Simulation summary

1. δ-NiIn: PET-OMAD-S (machine-learned potential) volume 15 Å³/atom
2. Mo₄N₃ (space group I4/mmm, tetragonal): HISS calculated band gap 0.0 eV